Computed values

Q: What does DFT-PBE give for Cu3TeS3Cl (R3m) ((10-10) biaxial strain, ε = -0.8%)?
A: The lowest optical phonon at the zone centre (negative if imaginary) is 54.01 cm⁻¹.

Q: What does PBE+D3(BJ) give for TiS2 (P-3m1)?
A: The lowest optical phonon at the zone centre (negative if imaginary) is 169.4 cm⁻¹.

Task: estimate the MACE-MPA-0 (machine-learned potential) result for Mg4GeSiO8 (I-4).
Answer: lowest optical phonon at the zone centre (negative if imaginary) 112.8 cm⁻¹

Q: What does DFT (LDA) give for ordered CuSe0.5Te0.5 (P-6m2) (+0.8% [0001] uniaxial strain)?
A: The lowest optical phonon at the zone centre (negative if imaginary) is 97.89 cm⁻¹.

Task: estimate the LAK result for a 2D slab of gallium monoselenide (isotropic in-plane strain of +1.6%).
Answer: lowest optical phonon at the zone centre (negative if imaginary) 95.31 cm⁻¹

Task: estimate the PET-OMat-S (machine-learned potential) result for MnFeCo3Pd3 (R-3m).
Answer: lowest optical phonon at the zone centre (negative if imaginary) 52.51 cm⁻¹

Task: estimate the DFT-r2SCAN result for ordered In0.25Sc0.75N (P-6m2).
Answer: lowest optical phonon at the zone centre (negative if imaginary) 134.7 cm⁻¹

Q: What does rVV10 give for WMoSTe3 (P3m1) ([11-20]–[0001] shear strain: +2.4%)?
A: The lowest optical phonon at the zone centre (negative if imaginary) is 20.92 cm⁻¹.